formula, symmetry, case, functional, result, experiment
TlAu₃Ga₂O₆, "P6₃/mcm, hexagonal", -, r²SCAN, modulus of rigidity (G) 45 GPa; tensile modulus 122 GPa, -
Ba₄Al₄Ge₃Si, "P6̄m2, hexagonal", -, r2SCAN+rVV10, bulk modulus B 51 GPa, -
HgZn₃Sb₈, "P2₁, monoclinic", temperature: 300, r2SCAN+rVV10, c-axis lattice thermal conductivity at 300 K from the Boltzmann transport equation with r2SCAN 2.22 W m⁻¹ K⁻¹, -
HfTiO₄, "P1̄, triclinic", -, r2SCAN+rVV10, density 7.48 g/cm³; E_compound − E_competing phases 12 meV per atom; cohesive energy of the solid 7.44 eV atom⁻¹, HfTiO4 (Pbcn): density 7.21 g/cm³
ZnAl4ON4, Cmc21, -, Boltzmann equation in r2SCAN, "off-diagonal fraction κOD/κL at 300 K (BTE, r2SCAN) 1.00 %; r2SCAN Boltzmann-transport lattice thermal conductivity anisotropy (highest/lowest direction) at 300 K 2.45; smallest eigenvalue of the κL tensor at 300 K (r2SCAN-BTE) 23.33 W m⁻¹ K⁻¹; mean phonon Γ/ω at 300 K (r2SCAN BTE) 0.40 %; directionally averaged lattice thermal conductivity κL at 300 K from the r2SCAN phonon BTE 45.41 W m⁻¹ K⁻¹; lattice thermal conductivity κL at 300 K with 20 nm grains (r2SCAN) 12.2 W m⁻¹ K⁻¹", -
Nb₃Tc₄Ga₂, "I4/mmm, tetragonal", -, r²SCAN, formation energy from the elements -0.4 eV atom⁻¹, -
RaN₄, "Pnma, orthorhombic", -, r²SCAN, density 5.38 g/cm³; E_compound − E_competing phases 52 meV per atom; cohesive energy of the solid 4.40 eV atom⁻¹; electronic DOS g(EF) 0.41 per eV per atom, -
Ba₄Zn₄Sn₁₉, "I4̄3m, cubic", temperature: 300, "Boltzmann equation in PET-MAD, on a structure that the potential relaxed and DFT didn't", "mean LTC at 300 K (phonon Boltzmann equation, machine-learned force field) 0.28 W m⁻¹ K⁻¹; maximum directional lattice thermal conductivity κ_lat at T = 300 K (BTE with MLIP force constants) 0.28 W m⁻¹ K⁻¹; lowest directional lattice thermal conductivity at 300 K from the Boltzmann transport equation with a machine-learning interatomic potential 0.28 W m⁻¹ K⁻¹; max/min LTC anisotropy at 300 K (MLIP-BTE) 1.00; Tr(κL)/3 of the isotope-pure crystal at 300 K from the phonon Boltzmann equation with an ML interatomic potential 0.28 W m⁻¹ K⁻¹; phonon ⟨Γ/ω⟩ at 300 K (MLIP, BTE) 6.70 %", -
HgGeF₆, "P1̄, triclinic", -, r²SCAN, "computed smallest direct band-gap energy Eg,dir 3.03 eV", -
ScZrNb₄Cu₃, "P4/nmm, tetragonal", -, r²SCAN, formation energy from the elements -0.1 eV atom⁻¹, -
AlRhO3, R3c, -, r²SCAN, modulus of rigidity (G) 124 GPa; tensile modulus 320 GPa, -
Ba₁₂Hf₆Zr₅TiO₃₆, "C2/m, monoclinic", -, r²SCAN, ε(0) 64, -
CoAlO₃, "R3̄, rhombohedral", "temperature: 300, grain: 20", r²SCAN, c-axis lattice thermal conductivity at 300 K from the Boltzmann transport equation with r2SCAN 41.82 W m⁻¹ K⁻¹, -
Ta₃B₈, "Fmmm, orthorhombic", -, r²SCAN, density 9.93 g/cm³; E_compound − E_competing phases 43 meV per atom; cohesive energy of the solid 7.25 eV atom⁻¹; electronic DOS g(EF) 0.18 per eV per atom, -
Ca₂LaGeN, "P4/mbm, tetragonal", "temperature: 300, bands: hse06, doping: 20", "Boltzmann transport in two models of scattering (r2SCAN's bands fitted to HSE06's, with spin-orbit coupling)", two-signed Seebeck coefficient at 300 K 0.0 uV/K, -
BiScCl₆, "P3̄1c, trigonal", -, r²SCAN, bulk modulus B 9 GPa, -
Be₂Ge₃O₈, "P2₁/c, monoclinic", -, r²SCAN, density 5.24 g/cm³; E_compound − E_competing phases 80 meV per atom; cohesive energy of the solid 5.33 eV atom⁻¹, -
CdZnSn₂Sb₄, "I4̄, tetragonal", -, Boltzmann equation in r2SCAN+rVV10, "off-diagonal fraction κOD/κL at 300 K (BTE, r2SCAN) 1.13 %; mean fractional phonon linewidth ⟨Γ/ω⟩ at T = 300 K from vdW-corrected r²SCAN 1.2 %", -
TaNb₆Al, "R3̄m, rhombohedral", -, r²SCAN, α²F-weighted log-average phonon energy from r2SCAN 15.0 meV; r2SCAN London penetration depth λL in the clean limit 52 nm; clean-limit coherence length (r2SCAN) 28 nm; superconducting gap variation over the Fermi surface (r2SCAN) 19 %; r2SCAN-calculated λ × mean-squared phonon energy 292 meV²; clean-limit depairing current density 135 MA/cm², -
AgInSi₂AsP₃, "P1, triclinic", "temperature: 300, grain: 50", HSE, "lattice contribution to the thermal conductivity at 300 K, maximum over all directions (Boltzmann transport, HSE06) 10.63 W m⁻¹ K⁻¹; mean lattice contribution to the thermal conductivity at 300 K with all elements monoisotopic (Boltzmann equation, HSE06) 10.02 W m⁻¹ K⁻¹; proportion of heat-carrying phonon scattering due to 4-phonon interactions at 300 K (Peierls-Boltzmann equation, HSE06 hybrid functional) 9.2 %; thermal-conductivity-weighted median phonon mean free path at 300 K from HSE06 BTE calculations 315.1 nm; κph(300 K) along a from HSE06 Boltzmann transport calculations 10.14 W m⁻¹ K⁻¹; lattice thermal conductivity κb at 300 K from HSE06 BTE calculations 10.61 W m⁻¹ K⁻¹", -
Nb₆C₅H(131) surface, "C2/m, monoclinic", -, r²SCAN, electron work function 3.5 eV, -
MoB, "P2₁/m, monoclinic", -, r²SCAN, net spin moment 0.0 μB per atom, -
Pd₅AgHg₂, "I4/mmm, tetragonal", -, r²SCAN, modulus of rigidity (G) 31 GPa; tensile modulus 88 GPa, -
Co₃RuB₄, "Pm, monoclinic", -, r²SCAN, computed VBM–CBM gap 0.0 eV, -